Calculations on AuZrPO5 (C2/c, monoclinic) with MACE-MPA-0 (machine-learned potential) (remark: without LO-TO splitting) yield a highest Γ-point phonon frequency of 1023 1/cm.
Calculations on LuSb2O4Cl (P4/mmm) with DFT (PBEsol) (remark: without LO-TO splitting) yield a highest Γ-point phonon frequency of 560 1/cm.
With rVV10, we obtain for C5H10N2NiO8 (P-1, triclinic) (at 2 gigapascals) (remark: without LO-TO splitting) a highest Γ-point phonon frequency of 3415 1/cm.
With SevenNet-l3i5 (machine-learned potential), we obtain for ordered Ga2Se0.5Te2.5 (Imm2, orthorhombic) (remark: without LO-TO splitting) a highest Γ-point phonon frequency of 129 1/cm.
Calculations on Zr6AuBi2 (P-62m) with r2SCAN meta-GGA (remark: without LO-TO splitting) yield a highest Γ-point phonon frequency of 203 1/cm.
Calculations on LiScHfCoCu2Al3 (Pm) with PET-OMat-S (machine-learned potential) (remark: without LO-TO splitting) yield a highest Γ-point phonon frequency of 365 1/cm.
With EAM (force field), we obtain for Co2Pt4Ni3 (C2/m, monoclinic) (remark: without LO-TO splitting) a highest Γ-point phonon frequency of 260 1/cm.
Calculations on PdFe8Pt3 (P2/m, monoclinic) with r2SCAN meta-GGA (remark: without LO-TO splitting) yield a highest Γ-point phonon frequency of 268 1/cm.
Calculations on NbRhCoCu (F-43m, cubic) with HSE06 hybrid DFT (remark: without LO-TO splitting) yield a highest Γ-point phonon frequency of 232 1/cm.
Calculations on NaLiTa2S4 (P-3m1, trigonal) with DFT (PBEsol) (remark: without LO-TO splitting) yield a highest Γ-point phonon frequency of 436 1/cm.
With DFT (PBEsol), we obtain for Hf4Mo (R-3m, rhombohedral) (remark: without LO-TO splitting) a highest Γ-point phonon frequency of 192 1/cm.
Calculations on Cd3SnSeTe3 (R3m, rhombohedral) with MACE-MPA-0 (machine-learned potential) (remark: without LO-TO splitting) yield a highest Γ-point phonon frequency of 128 1/cm.
Calculations on VPd2Au (Cmcm, orthorhombic) with SevenNet-0 (machine-learned potential) (remark: not the ground state; without LO-TO splitting) yield a highest Γ-point phonon frequency of 189 1/cm.
With SevenNet-l3i5 (machine-learned potential), we obtain for Mn5Pd (P-62m, hexagonal) (remark: without LO-TO splitting) a highest Γ-point phonon frequency of 294 1/cm.
Calculations on Ca3Al3Sn2NbO14 (P321, trigonal) with MACE-MPA-0 (machine-learned potential) (remark: without LO-TO splitting) yield a highest Γ-point phonon frequency of 758 1/cm.
Calculations on AlPb2NbO6 (Amm2, orthorhombic) with DFT (PBEsol) (remark: without LO-TO splitting) yield a highest Γ-point phonon frequency of 714 1/cm.
Calculations on Pb3Zn2Se2Te3 (R3m, rhombohedral) with PET-OMat-S (machine-learned potential) (remark: without LO-TO splitting) yield a highest Γ-point phonon frequency of 153 1/cm.
Calculations on C18H19F2FeN6O3S2 (Cc, monoclinic) with rVV10 (remark: without LO-TO splitting) yield a highest Γ-point phonon frequency of 3490 1/cm.
Calculations on TaW6Ti (P4/mmm, tetragonal) with HSE06 hybrid DFT (remark: without LO-TO splitting) yield a highest Γ-point phonon frequency of 315 1/cm.
Calculations on Zr2FeN (P6_3/mmc, hexagonal) with DFT (PBEsol) (remark: without LO-TO splitting) yield a highest Γ-point phonon frequency of 500 1/cm.
Calculations on Zr2PtS4Se2 (Cm, monoclinic) with PET-MAD-S 1.6+D3(BJ) (machine-learned potential) (remark: without LO-TO splitting) yield a highest Γ-point phonon frequency of 345 1/cm.
With PET-OMat-S (machine-learned potential), we obtain for Ta4Nb4Mo (I4/mmm, tetragonal) (remark: without LO-TO splitting) a highest Γ-point phonon frequency of 191 1/cm.
With MACE-MPA-0 (machine-learned potential), we obtain for NiAgCuAl (Pmmm, orthorhombic) (remark: without LO-TO splitting) a highest Γ-point phonon frequency of 267 1/cm.
Calculations on HfZrPt2Pd4 (P4/mmm) with DFT (PBEsol) (remark: without LO-TO splitting) yield a highest Γ-point phonon frequency of 204 1/cm.
Calculations on AgCuIn (I4/mmm, tetragonal) with DFT-LDA (remark: without LO-TO splitting) yield a highest Γ-point phonon frequency of 186 1/cm.
Calculations on RuFe3Zn4 (P4/mmm) with PET-OMat-S (machine-learned potential) (remark: without LO-TO splitting) yield a highest Γ-point phonon frequency of 247 1/cm.
With PET-OMat-S+D3(BJ) (machine-learned potential), we obtain for Mo2SSe3 (P3m1) (+3% biaxial strain in the (0001) plane) (remark: without LO-TO splitting) a highest Γ-point phonon frequency of 421 1/cm.
Calculations on LaCuCoP2 (I-4m2) with PET-OMat-S (machine-learned potential) (remark: without LO-TO splitting) yield a highest Γ-point phonon frequency of 320 1/cm.
With MACE-MPA-0 (machine-learned potential), we obtain for DyAgCu3Au (R3m) (remark: without LO-TO splitting) a highest Γ-point phonon frequency of 244 1/cm.
With rVV10, we obtain for VS2H (R3m, rhombohedral) (remark: without LO-TO splitting) a highest Γ-point phonon frequency of 1221 1/cm.
With PET-OMat-S (machine-learned potential), we obtain for Sc2CrPd9 (P4/mmm, tetragonal) (remark: without LO-TO splitting) a highest Γ-point phonon frequency of 203 1/cm.
With PET-OMat-S (machine-learned potential), we obtain for Ni3B2 (Immm, orthorhombic) (remark: without LO-TO splitting) a highest Γ-point phonon frequency of 733 1/cm.